Simulation summary

At the r²SCAN level, monoclinic InGa₃P₃Sb (Pm) shows an average distance from Ga to its 4 nearest neighbors of 2.463 Å.
According to HSE, a (101̄0)-oriented hexagonal ZrNiGe surface (P6₃mc) (slab thickness = 10.6 Å) has an E_vac − EF of 4.75 eV.